First-principles data

r²SCAN run on S substituting for Al at the coincidence interface of Al3Sc(111) with N-terminated wurtzite AlN(000-1), substituting on the most open Al site, one solute atom per 1.16 nm², matched at 4:13 surface cells, rotated by 13.9°, AlN strained by 3.2% and 3.2% (remark: not checked against measurements; an idealized interface, with no sites tried inside the AlN; the solute relaxes over 1 Å off that site) finished: solute segregation energy, referenced to a substitutional site in bulk Al3Sc (negative values favour segregation) = -2.05 eV
RPBE run on Ti substituting for Sc at the coincidence interface of Al3Sc(111) with Si-terminated 3C-SiC(111), one solute atom per 1.16 nm², matched at 4:13 surface cells, rotated by 13.9°, SiC strained by 4.1% and 4.1% (remark: not checked against measurements; an idealized interface, with no sites tried inside the SiC) finished: ΔE_seg for the lowest-energy segregation site, bulk Al3Sc substitutional reference (negative = attractive) = -0.73 eV